First-principles data

- Fe₇Pd [No. 229]: WC density of states within about 0.2 eV of the Fermi level 0.760 states/eV per atom, spin polarisation near the Fermi level -34.51 %, largest spin moment on one atom 2.701 μB
- Mg₅Hg₂S₆Se [No. 44]: GW (G0W0@r2SCAN) calculated smallest direct gap 1.875 eV
- LuCo₂Ge₂ [No. 139]: MS-B86bl density of states within about 0.2 eV of the Fermi level 0.412 states/eV per atom
- In₃Al₂P₂As₃ [No. 44]: DFT (PBEsol) longitudinal speed of sound in a polycrystal 4.923 km/s, transverse speed of sound in a polycrystal 2.695 km/s, elastic Debye temperature 306.7 K